{"compound": "the gas-phase dissociation PO2Br → POBr + O", "method": "B2GP-PLYP-D3(BJ)//ωB97X-D3(BJ)", "remark": "not checked against measurements", "bond dissociation energy at 0 K [eV]": 4.84}